DFT results

We ran harmonic transition-state theory on RPBE//rev-vdW-DF2 on the H₂* → 2H* step on Ru(0001) precovered with methylcyclopentadienyl (MeCp) at 2.5 per nm² (1.59 nm² surface supercell) and found that its log10 kb (s⁻¹ per site, unit coverages) at 300 °C is 6.5 and its log10(reaction probability per collision from the gas) at 300 °C, site blocking by the layer ignored is -1.7.
When the reaction COH* → OH* + C* on Al/Cu-terminated θ-CuAl2(101) is calculated with harmonic transition-state theory on r²SCAN+rVV10//rev-vdW-DF2 (remark: the same calculation in rev-vdW-DF2 missed its lab check on barriers; the surface itself rearranges; a lower minimum than the products' lies just after the saddle), the log10 kb (s⁻¹ per site, unit coverages) at 300 °C is -3.8.